InGa7Te3Se5 in P3m1, P substituting for Se (site 3 of 5), 1 in 15 by r2SCAN+D3(BJ) (remark: doubtful) => total spin magnetic moment of the cell 0.125 μ_B, max. atomic spin moment m_s 0.037 μ_B
CuK2S4V in No. 70, substitutional P on the S site (P_S), on 1 of 16 sublattice sites by r2SCAN+rVV10 => total spin magnetic moment of the cell 1 μ_B, max. atomic spin moment m_s 0.304 μ_B